According to transition-state theory on optB88-vdW//r2SCAN+rVV10, the reaction SiMe3(NMe2) → C5H14NSi* + H* (by C-H scission; SiMe3(NMe2) = (dimethylamino)trimethylsilane) on bare ruthenium(0001) (1.01 nm² supercell, gas pressure 10 Pa) (remark: r2SCAN+rVV10 missed its lab check on sticking probabilities; assumes that the H is carried off) has a log10 of the net rate per site in s⁻¹, ignoring competing reactions (150 °C) of 4.4, a log10 of the net rate per site in s⁻¹, ignoring competing reactions (250 °C) of 4.2, a log10 of the net rate per site in s⁻¹, ignoring competing reactions (350 °C) of 3.7 and a log10 of the net rate per site in s⁻¹, ignoring competing reactions (450 °C) of 2.9.
According to HSE06 on r2SCAN geometries, an H atom (neighbours Ga at 1.57 Å (which has 4 O); nearest O at 2.70 and 2.79 Å) at an O vacancy holding one H (charge -1; as H on metal; the missing O was bonded to 2 Ga and 1 Zn; nearest metals Zn at 1.5 Å, Ga at 1.7 Å, Ga at 2.1 Å, In at 3.3 Å and In at 3.8 Å) in underdense amorphous InGaZnO4 of density 5.24 g/cm³ (remark: such values missed their lab check, which had only other elements; a learned potential made the glass; metals trap two of the electrons, and in HSE06 such forms are almost never as stable as charge +1) has a quadrupole coupling C_Q of ²H of 0.071 MHz and a field-gradient asymmetry η of 0.06.